According to r2SCAN ΔSCF on r2SCAN+rVV10 geometries, a Br atom (in Br2HHfO; bonded to Hf, and to Hf of the surface) of the adsorbed product of the step O-HfBr3* + H2O → O-HfBr2(OH)* + HBr (earlier: HfBr4 binds at O-H and loses Br as HBr) on hydroxylated monoclinic HfO2(-111) surface (2.3 terminal OH/nm², 2.3 bridging OH/nm²) (coverage = 0.76/nm2) (remark: its lab check passed, but had no case like this; the product may have lower forms) has a binding energy Eb of the bromine 3d5/2 level with respect to the vacuum level of the surface without adsorbates (calibrated to one measured line) of 73.90 eV.
At the RPBE ΔSCF on r2SCAN+rVV10 geometries level, a Br atom (bonded to Si) of intact adsorbed SiBr4 on bare Ir(111) slab (coverage = 0.98/nm2) (remark: its lab check passed, but had no case like this; at best metastable, as a reacted form is lower; a charge-transfer final state, so the main line may lie higher) shows a Br 3d5/2 binding energy (referenced to the Fermi level, calibrated to one measured line) of 68.78 eV.